DFT results

With ωB97X-D3(BJ), we obtain for the transition state of the gas-phase oxygen transfer Rh(MeCp) + N2O → RhO(MeCp) + N2 (singlet path) (remark: spin-contaminated) a r(N–O) for the bond being broken of 1.23 Å, a bond order (Mayer) of the N–O bond undergoing cleavage of 1.54, a Rh-O distance (forming bond) of 3.21 Å and a Mayer bond order (MBO) of the Rh–O bond being formed of 0.09.

With ωB97X-D3(BJ), we obtain for the transition state of the gas-phase oxygen transfer Rh(Me-amd)(CO)2 + N2O → RhO(Me-amd)(CO)2 + N2 (singlet path; Me-amd: N,N'-dimethylacetamidinate) a r(N–O) for the bond being broken of 1.63 Å, a bond order (Mayer) of the N–O bond undergoing cleavage of 0.56, a Rh-O distance (forming bond) of 2.21 Å and a Mayer bond order (MBO) of the Rh–O bond being formed of 0.51.